| Crystal | Symmetry | Case | Functional | Remark | Result | observed |
|---|---|---|---|---|---|---|
| CoRuNi₃Si₁₀ | #44 | - | LDA | - | density of electronic states g(E) within roughly 0.4 eV on either side of the Fermi level 0.228 states/eV per atom; enthalpy of mixing ΔH_mix from the Immm end members Co₂Ni₃Si₁₀ and Ru₂Ni₃Si₁₀ 0.280 meV atom⁻¹ | - |
| Ti₂ZrSnO₈ | #82 | - | WC | - | atomic volume 11 Å³/atom | - |
| Al4P2AsSb | Cm | (010) surface, 4.1 Å film | r²SCAN+rVV10 | doubtful: it includes the strain energy of another functional's geometry | γ_surf 0.7 J m⁻² | - |
| ordered PbS₀.₄Se₀.₆ | #12 | Al_Pb defect (next to 3 S and 3 Se), 1 in 15 | PET-OMat-S (machine-learned potential) | - | energy of substitution 0.0 eV | - |
| B20 MnSi | P213 | neutral Si-on-Mn antisite, 32-atom cell | r2SCAN | - | density of electronic states g(E) within roughly 0.4 eV on either side of the Fermi level 0.507 states/eV per atom; spin polarization P close to the Fermi level -23.59 %; total magnetic moment per cell 24.71 μ_B; maximum local spin moment 1.970 μ_B | - |
| ordered MoS₁.₅Se₀.₅ | #31 | V_S⁰ defect (site 1 of 3), 24-atom cell, from the pure elements | r²SCAN+rVV10 | doubtful: it includes the strain energy of another functional's geometry | E_f 3.3 eV | - |
| HfZrZn | - | (110) film, about 9 Å thick | PBEsol | - | E_vac − EF 4.2 eV | - |
| zinc-blende MgSe | F-43m | (110) surface, 6.3 Å film | rSCAN | - | conduction band minimum below the vacuum level 3.1 eV | - |
| ScTiN₂ | #166 | Ti_Sc⁰ defect, 28-atom cell, from the pure elements | PW91 | doubtful: it includes the strain energy of another functional's geometry | E_f 0.4 eV | - |
| WSiC₂ | #160 | - | vdW-DF-cx | - | density of electronic states g(E) within roughly 0.4 eV on either side of the Fermi level 0.400 states/eV per atom | - |
| BaTiSe₂H₂ | #25 | Cl_Se defect (6-fold site), 1 in 8 | PBE | - | a-axis length 3.711 angstrom; lattice parameter b 3.918 angstrom; lattice constant c 7.162 angstrom; mean distance between the dopant and its 6 nearest neighbours 2.946 angstrom; volume change per atom 0.446 % | - |
| CoPtNi(112̄0) surface | #156 | 3.9 Å film | PBEsol | - | mean nearest-neighbor separation 2.381 angstrom; distance between the top and bottom atomic planes of the slab 2.661 angstrom; separation of the closest pair of atoms 2.207 angstrom | - |
| ordered Ta₀.₅Nb₀.₅Ti₃Si₄ | #69 | - | r2SCAN | - | calculated Eg 0.0 eV | - |
| BN | #42 | two-dimensional crystal, 2 layers | r2SCAN | - | calculated Eg 4.7 eV | BN (hexagonal, P63/mmc): band gap = 5.9 eV (monolayer, 298 K, approximate value) |
| HfSnS₂Te₂ | #156 | Bi_Sn defect, under -0.5% of biaxial strain in the (0001) plane, 1 in 4 | r²SCAN+rVV10 | doubtful: it includes the strain energy of another functional's geometry | energy of substitution 0.5 eV | - |
| ordered MgSnSi₀.₅Ge₀.₅O₅ | #8 | - | PBE | - | atomic volume 12 Å³/atom | - |